Calculated properties

Formula  Space group  Case  Functional  Remark  Result
trigonal AgScS2  P-3m1, no. 164  N_S defect  HSE06 hybrid DFT  further charges may be stable  (+/−) charge transition level above the VBM 0.10 eV; (+/−) charge transition level below the CBM 1.83 eV
Mg3HgTe4  P-43m  interstitial H  HSE06 hybrid DFT  -  (+/−) charge transition level above the VBM 1.44 eV; (+/−) charge transition level below the CBM 0.55 eV
quartz-type gallium(III) arsenate  -  O_i defect  HSE06 hybrid DFT  -  (2+/0) charge transition level above the VBM 1.94 eV; (2+/0) charge transition level below the CBM 3.47 eV; (0/−) charge transition level above the VBM 3.66 eV; (0/−) charge transition level below the CBM 1.74 eV; (−/2−) charge transition level above the VBM 3.85 eV; (−/2−) charge transition level below the CBM 1.56 eV
rhombohedral Ba2SrTeO6  R-3, no. 148  vanadium substitutional on tellurium  DD-RSH-CAM  further charges may be stable  (+/−) charge transition level above the VBM 3.02 eV; (+/−) charge transition level below the CBM 3.97 eV; (−/2−) charge transition level above the VBM 3.72 eV; (−/2−) charge transition level below the CBM 3.28 eV
orthorhombic BaGeO3 (barium metagermanate)  P212121, no. 19  O_i defect  r2SCAN with HSE06 band edges  -  (2+/+) charge transition level above the VBM 0.09 eV; (2+/+) charge transition level below the CBM 5.40 eV; (+/0) charge transition level above the VBM 1.36 eV; (+/0) charge transition level below the CBM 4.13 eV; (0/−) charge transition level above the VBM 2.96 eV; (0/−) charge transition level below the CBM 2.53 eV
monoclinic InGaZnO4 (indium gallium zinc oxide)  P2/m, no. 10  nearest-neighbor F_i–Hf_In pair, an ordered alloy  PBE0  Hf_In–F_i(+2) can rearrange into a lower defect; the host may rearrange around Hf_In–F_i(+1); Hf_In–F_i can rearrange into a lower defect  (2+/+) charge transition level above the VBM 0.62 eV
Sm2Ti2O5S2  I4/mmm  O vacancy, site 8g at 0 0.5 0.1  DD-RSH-CAM  further charges may be stable; 4f levels left out  (2+/+) charge transition level above the VBM 1.69 eV; (2+/+) charge transition level below the CBM 1.01 eV; (+/0) charge transition level above the VBM 2.21 eV; (+/0) charge transition level below the CBM 0.49 eV
β-gallium sesquioxide  -  nearest-neighbor Mg_Ga–Ca_Ga pair  r2SCAN meta-GGA  -  (0/−) charge transition level above the VBM 0.18 eV; (−/2−) charge transition level above the VBM 0.59 eV